{"compound": "bare monoclinic HfO2(-111)", "system": "surface Hf atom (bonded to H and 6 O; 0.9 Å below the adsorbate-free surface's top heavy atom) beside intact adsorbed SiH(NMe2)3, coverage 0.76 per nm²", "method": "r²SCAN on r²SCAN+rVV10 geometries", "Hf Bader charge (ground state) [e]": 2.58, "atoms-in-molecules (AIM) charge on Hf with the core vacancy present and its charge counted [e]": 2.71}